Computed values

At the r2SCAN level, VP₂O₇ (No. 19) shows an enthalpy of formation of -2.4 eV atom⁻¹. According to HSE06, Fe₃Mn₄MgLa₇O₂₄ (No. 146) has a calculated density of 6.44 g/cc and a decomposition energy ΔEd (compound minus competing phases) of 15 meV atom⁻¹. At the r2SCAN+D4 level, ZrPo₃ (No. 11) shows a rigidity modulus of 15 GPa and a Young's modulus of elasticity of 38 GPa. According to HSE06, Zn2SiO4-III (Pnma) has an electron complexity factor (HSE06) of 1, a HSE06 electron effective mass along the lightest direction of 0.38 m_0, a maximum eigenvalue of the electron effective mass tensor at the HSE06 level of 0.41 m_0, a smallest HSE06-calculated vertical energy difference between the electron band and the next band near the CB edge of 1.68 eV, an assured electron complexity factor (HSE06) of 1 and an assured HSE06 electron DOS effective mass of 0.39 m_0. According to RPBE, the (110) facet of cobalt iridium boride (CoIrB₄) (No. 25) (remark: on (110), next to B) has a RPBE dissociative adsorption energy of CO₂ (adjacent fragments) of -0.50 eV. According to HSE06, Mg6Zn5In2Sb2O18F2 (I-4) has a calculated minimum direct band gap of 3.16 eV. According to r2SCAN, zirconium titanium silicide (Zr₃Ti₂Si₃) (No. 193) has a magnetic moment of 0.0 μB/atom. According to r2SCAN, intermetallic La₆Mg₁₉Al₄ (No. 216) has a magnetic moment of 0.0 μB/atom. At the r2SCAN level, Ti2Ge2N (R-3m) shows an enthalpy of formation of -0.9 eV atom⁻¹. At the r2SCAN level, the (20-21) surface of Mn2ZnC (P63/mmc) shows a γ_surf of 1.6 J m-2. According to r2SCAN, the (130) surface of Mg6GeO8 (Cmcm) has a γ_surf of 1.2 J m-2. According to r2SCAN, molybdenum iron silicide (MoFeSi) (No. 216) has a calculated density of 7.17 g/cc, a decomposition energy ΔEd (compound minus competing phases) of 110 meV atom⁻¹ and a cohesive energy per atom of 5.21 eV atom⁻¹.